compound & symmetry & case & functional & remark & E$_{form}$ [eV] \\
\hline
FMoO$_4$Sc & No. 12 & neutral O monovacancy (site 2 of 3), 28-atom cell, from the pure elements & DFT-r2SCAN & - & 5.50 \\
Sc2Ru3In & Cmmm & neutral In-on-Sc antisite, 24-atom cell, from the pure elements & vdW-DF-cx & doubtful: it includes the strain energy of another functional's geometry & 1.37 \\
Cd$_2$MgTe$_3$ & No. 8 & neutral Te monovacancy (site 5 of 6), 36-atom cell, from the pure elements & TM & doubtful: it includes the strain energy of another functional's geometry & 2.91 \\
ZrAuZn4 & P6/mmm & neutral Zn vacancy, 36-atom cell, from the pure elements & SevenNet-0 (machine-learned potential) & - & 0.25 \\
K$_2$N$_4$TiW & No. 82 & neutral Ti monovacancy, 40-atom cell, from the pure elements & vdW-DF2 & doubtful: it includes the strain energy of another functional's geometry & 11.26 \\
Y3Cu7Zn2 & C2/m & neutral Cu vacancy (6-fold site), 36-atom cell, from the pure elements & DFT-HSE06 & doubtful: it includes the strain energy of another functional's geometry & 1.52 \\
Al$_6$CuTi & No. 65 & neutral Ti monovacancy, 32-atom cell, from the pure elements & DFT-PBEsol & - & 2.48 \\
AlGa$_5$InSb$_7$ & No. 8 & neutral Ga monovacancy (site 3 of 5), 42-atom cell, from the pure elements & DFT-HSE06 & doubtful: it includes the strain energy of another functional's geometry & 2.86 \\
HgMg$_2$Te$_4$Zn & No. 6 & neutral native Mg interstitial, 32-atom cell, from the pure elements & DFT-r2SCAN & - & -0.43 \\
Rb2Cu2STe & Amm2 & neutral Cu-on-Te antisite, 36-atom cell, from the pure elements & MACE-MPA-0 (machine-learned potential) & - & 3.34 \\
C$_5$TiZr$_4$ & No. 166 & neutral Ti on the Zr site (site 1 of 2), 30-atom cell, from the pure elements & OFR2 & doubtful: it includes the strain energy of another functional's geometry & 0.51 \\
N$_6$NbTi$_3$Zr$_2$ & No. 25 & neutral N monovacancy (site 2 of 6), 48-atom cell, from the pure elements & PET-OMAD-S (machine-learned potential) & - & 2.14 \\
Ag$_8$MgSr$_3$ & No. 8 & neutral Ag monovacancy (site 2 of 4), 36-atom cell, from the pure elements & DFT-r2SCAN & - & 0.85 \\
AgAl$_7$ & No. 123 & neutral Al monovacancy (site 4 of 4), 32-atom cell, Al-rich & DFT (LDA) & doubtful: it includes the strain energy of another functional's geometry & 0.66 \\
B$_3$N$_2$P & No. 21 & neutral N on the P site, 24-atom cell, from the pure elements & PET-MAD-S 1.6+D3(BJ) (machine-learned potential) & - & -2.65 \\
SSe$_2$ & No. 1 & neutral Se on the S site (site 1 of 2), 36-atom cell, S-rich & DFT (LDA) & doubtful: it includes the strain energy of another functional's geometry & 0.01 \\